## CrCo2In (Fm-3m)
HSE06 hybrid DFT results
density of electronic states g(E) within roughly 0.4 eV on either side of the Fermi level: 0.462 states/eV per atom
spin polarisation of the electronic states near the Fermi level: 3.64 %
highest spin magnetic moment among all atomic sites: 3.203 μB